Task: estimate the r²SCAN+rVV10 on rescaled rev-vdW-DF2 geometries result for surface-bound atomic chlorine on rhodium (111) (Cl coverage 1.8 atoms/nm², lowest-energy site) (remark: the same calculation in rev-vdW-DF2 missed its lab check on pure metals; the slab may have a lower magnetic state).
Answer: adsorption energy (Cl taken from gaseous HCl minus ½ H2, negative if exothermic) -1.48 eV

Q: What does r²SCAN+rVV10 on rescaled rev-vdW-DF2 geometries give for atomic Si on the Ru(10-11) surface (1.5 Si atoms/nm², most stable site) (remark: the same calculation in rev-vdW-DF2 missed its lab check on pure metals)?
A: The adsorption energy (Si taken from solid Si, negative if exothermic) is -1.96 eV.

Task: estimate the rev-vdW-DF2 result for atomic N on the Al-terminated γ-TiAl(110) surface (indices of the four-atom cell, 1.5 N atoms/nm², most stable site) (remark: this method missed its lab check on pure metals).
Answer: adsorption energy (N taken from gaseous NH3 minus 3/2 H2, negative if exothermic) -1.23 eV

Q: What does r²SCAN+rVV10 on rescaled rev-vdW-DF2 geometries give for atomic sulfur on the (111) surface of ferromagnetic nickel (S coverage 2.1 atoms/nm², lowest-energy site) (remark: the same calculation in rev-vdW-DF2 missed its lab check on pure metals)?
A: The adsorption energy (S taken from gaseous H2S minus H2, negative if exothermic) is -2.13 eV.

Task: estimate the HSE06-D3(BJ)//r²SCAN+rVV10 result for the reaction GaCl(g) → GaCl* (adsorption of a growth species) on bare AlAs(001)-c(4×4)β (1.28 nm² supercell) (remark: not checked against measurements; a bond of the slab itself opens).
Answer: adsorption energy (negative if bound) -1.31 eV

Q: What does ωB97M-V//r²SCAN+rVV10 give for the reaction GaH(g) → GaH* (adsorption of a growth species) on clean InN(11-20) (1.40 nm² cell) (remark: not checked against measurements)?
A: The adsorption energy (negative if bound) is -2.63 eV.

Task: estimate the ωB97M-V//r²SCAN+rVV10 result for the reaction As4(g) → As4* (adsorption of a growth species) on clean InSb(110) surface (1.80 nm² surface cell) (remark: not checked against measurements).
Answer: adsorption energy (negative if bound) -0.77 eV

Task: estimate the r²SCAN+rVV10 result for one HF molecule on free-standing graphene with a 16-atom hole (four rings, fused as in pyrene) whose 10 rim atoms are replaced by O (remark: r2SCAN+rVV10 missed its lab check on the few such cases measured).
Answer: adsorption energy (in its physisorption well, negative if bound) -0.219 eV

Task: estimate the BEEF-vdW on rescaled rev-vdW-DF2 geometries result for N adsorbed on Al-terminated NiAl(100) (N coverage 1.5 atoms/nm², lowest-energy site) (remark: the same calculation in rev-vdW-DF2 missed its lab check on pure metals; the clean slab may be magnetic).
Answer: adsorption energy (N taken from gaseous NH3 minus 3/2 H2, negative if exothermic) -0.40 eV

Q: What does BEEF-vdW on rescaled rev-vdW-DF2 geometries give for B adsorbed on Si-terminated NbSi2(10-12) (B coverage 1.0 atoms/nm², lowest-energy site) (remark: the same calculation in rev-vdW-DF2 missed its lab check on pure metals)?
A: The adsorption energy (B taken from gaseous BH3 minus 3/2 H2, negative if exothermic) is -1.01 eV.

Task: estimate the BEEF-vdW on rescaled rev-vdW-DF2 geometries result for atomic F on the W(100) surface (1.2 F atoms/nm², most stable site) (remark: the same calculation in rev-vdW-DF2 missed its lab check on pure metals).
Answer: adsorption energy (F taken from gaseous HF minus ½ H2, negative if exothermic) -1.80 eV